When the gas-phase dissociative ionization e⁻ + Mn(OH)2 → Mn(OH) + OH⁺ + 2 e⁻ is calculated with B2GP-PLYP-D3(BJ)//ωB97X-D3(BJ) (remark: not checked against measurements), the thermodynamic threshold (T = 0 K) is 17.29 eV.

When the gas-phase dissociative ionization e⁻ + InBr3(py) → InBr3⁺ + pyridine + 2 e⁻ (py: pyridine) is calculated with r2SCAN-D4//ωB97X-D3(BJ) (remark: not checked against measurements), the thermodynamic threshold (T = 0 K) is 11.33 eV.

We ran r2SCAN-D4//ωB97X-D3(BJ) on the gas-phase electron-impact dissociative ionization C6F12O + e⁻ → CF3CFC(O)CF(CF3)2⁺ (rearranged) + F + 2e⁻ (parent molecule: perfluoro(2-methyl-3-pentanone)) and found that its thermodynamic threshold (T = 0 K) is 13.71 eV.

When the gas-phase dissociative electron attachment e⁻ + PhNHMe → C6H6N⁻ (SMILES [NH]c1ccccc1) + CH3 (parent molecule: N-methylaniline) is calculated with r2SCAN-D4//ωB97X-D3(BJ) (remark: not checked against measurements), the thermodynamic threshold (T = 0 K) is 1.26 eV.

We ran PBE0-D3(BJ)//ωB97X-D3(BJ) on the gas-phase dissociative electron attachment e⁻ + AsH2(SMe) → AsH2⁻ + SMe (remark: not checked against measurements) and found that its thermodynamic threshold (T = 0 K) is 1.28 eV.

When the gas-phase dissociative ionization e⁻ + Rh(C5Me5)(CO) → Rh(CO)⁺ + C5Me5 + 2 e⁻ is calculated with B2GP-PLYP-D3(BJ)//ωB97X-D3(BJ) (remark: not checked against measurements; a ground state's spin is unsure), the thermodynamic threshold (T = 0 K) is 11.28 eV.

We ran CCSD(T)//ωB97X-D3(BJ) on the gas-phase dissociative electron attachment e⁻ + MgCl(NHMe) → MgCl⁻ + NHMe (remark: not checked against measurements) and found that its thermodynamic threshold (T = 0 K) is 1.62 eV.

We ran B2GP-PLYP-D3(BJ)//ωB97X-D3(BJ) on the gas-phase ion-pair formation e⁻ + CoCp(CO) → Co(CO)⁺ + Cp⁻ + e⁻ (remark: not checked against measurements) and found that its thermodynamic threshold (T = 0 K) is 8.89 eV.

When the reaction GaHBr(g) + e⁻ → GaH(g) + Br⁻(g) is calculated with r2SCAN-D4//ωB97X-D3(BJ) (remark: not checked against measurements), the thermodynamic threshold (T = 0 K) is -0.67 eV.

We ran B2GP-PLYP-D3(BJ)//ωB97X-D3(BJ) on dissociative electron capture by ZrCl2(OH)2 in the gas phase giving ZrCl2(OH) + OH⁻ (remark: not checked against measurements) and found that its thermodynamic threshold (T = 0 K) is 3.68 eV.

When the gas-phase dissociative electron attachment e⁻ + AcOMe → OAc + CH3⁻ (parent molecule: methyl acetate) is calculated with PBE0-D3(BJ)//ωB97X-D3(BJ) (remark: not checked against measurements), the thermodynamic threshold (T = 0 K) is 3.61 eV.

When the gas-phase dissociative ionization e⁻ + HfMe(OMe) → Hf(OMe) + CH3⁺ + 2 e⁻ is calculated with PBE0-D3(BJ)//ωB97X-D3(BJ) (remark: not checked against measurements), the thermodynamic threshold (T = 0 K) is 12.85 eV.

When the electron-induced heterolysis Ti(SH)2 → Ti(SH)⁺ + SH⁻ in the gas phase is calculated with CCSD(T)//ωB97X-D3(BJ) (remark: not checked against measurements), the thermodynamic threshold (T = 0 K) is 8.31 eV.

When the gas-phase dissociative electron attachment e⁻ + SiMe2Cl2 → SiMeCl2 + CH3⁻ is calculated with r2SCAN-D4//ωB97X-D3(BJ) (remark: not checked against measurements), the thermodynamic threshold (T = 0 K) is 3.78 eV.

We ran CCSD(T)//ωB97X-D3(BJ) on dissociative electron attachment to gas-phase NbBr3 yielding NbBr2⁻ + Br (remark: not checked against measurements; a ground state's spin is unsure) and found that its thermodynamic threshold (T = 0 K) is 2.00 eV.

We ran CCSD(T)//ωB97X-D3(BJ) on the gas-phase dissociative ionization e⁻ + AlBrI → AlI + Br⁺ + 2 e⁻ (remark: not checked against measurements) and found that its thermodynamic threshold (T = 0 K) is 14.03 eV.